Simulation summary

Task: estimate the r2SCANh result for hematite (Fe2O3).
Answer: net moment 0.00 μB/atom
As measured, Fe2O3 (R-3c) has a saturation moment per atom of 0.002 μB (α (hematite), in a saturating field, along perpendicular to [111], weak ferromagnetic moment of canted antiferromagnet).

Q: What does r2SCAN+U give for ZnB2O4 (I-4, No. 82)?
A: The net moment is 0.00 μB/atom.

Task: estimate the r2SCANh result for Li2FeAlO4 (C222_1, No. 20).
Answer: net moment 0.00 μB/atom

Task: estimate the r2SCAN meta-GGA result for Ba5Ag2(TeO6)(PO4)2 (R-3m, No. 166).
Answer: net moment 0.00 μB/atom

Task: estimate the r2SCAN+rVV10 result for ScI2Cl (C2/m).
Answer: net moment 0.00 μB/atom

Q: What does r2SCAN meta-GGA give for BeAl2O4 (Fd-3m, No. 227)?
A: The net moment is 0.00 μB/atom.

Q: What does r2SCAN meta-GGA give for Ag3Nb4O12 (R3)?
A: The net moment is 0.05 μB/atom.

Task: estimate the r2SCAN meta-GGA result for NiCo3Sn6Te6 (R-3, No. 148) (remark: the magnetic order is undecided).
Answer: net moment 0.06 μB/atom

Task: estimate the r2SCAN+D4 result for ZrNbTe4 (P2/m, No. 10) (remark: the magnetic order is undecided).
Answer: net moment 0.00 μB/atom

Q: What does r2SCAN+rVV10 give for Na2C12(BH4) (P3m1)?
A: The net moment is 0.00 μB/atom.

Q: What does r2SCAN+rVV10 give for InGaI3 (P21/m)?
A: The net moment is 0.00 μB/atom.

Task: estimate the r2SCANh result for Ca15Ga(BO3)(SeO3)15 (P1, No. 1).
Answer: net moment 0.00 μB/atom

Task: estimate the r2SCAN meta-GGA result for Zr6IrGa2 (P-62m).
Answer: net moment 0.00 μB/atom

Task: estimate the r2SCAN+rVV10 result for Zn6SbIO12 (R-3).
Answer: net moment 0.00 μB/atom

Task: estimate the HSE06 hybrid DFT result for TaSbO5 (Cc, No. 9).
Answer: net moment 0.00 μB/atom

Q: What does r2SCAN meta-GGA give for Fe3CoRh4 (Im-3m, No. 229)?
A: The net moment is 2.04 μB/atom.

Task: estimate the r2SCAN+rVV10 result for Y3NTe3 (Pnma, No. 62).
Answer: net moment 0.00 μB/atom

Task: estimate the r2SCAN+rVV10 result for Sn8TeS7 (R3, No. 146).
Answer: net moment 0.00 μB/atom

Task: estimate the r2SCAN meta-GGA result for verneite (Na2Ca3Al2F14).
Answer: net moment 0.00 μB/atom

Q: What does r2SCAN meta-GGA give for GaNb7O12 (R3, No. 146)?
A: The net moment is 0.00 μB/atom.

Task: estimate the r2SCAN meta-GGA result for FeAs3 (C2/c, No. 15).
Answer: net moment 0.00 μB/atom

Q: What does r2SCAN meta-GGA give for Sr9Ir5O24 (R-3c, No. 167)?
A: The net moment is 0.00 μB/atom.

Task: estimate the r2SCAN meta-GGA result for CsRbPdTeO5 (P2_1/m, No. 11).
Answer: net moment 0.00 μB/atom

Task: estimate the r2SCAN meta-GGA result for Ni4Cu2Be3Si3 (P-3m1, No. 164).
Answer: net moment 0.00 μB/atom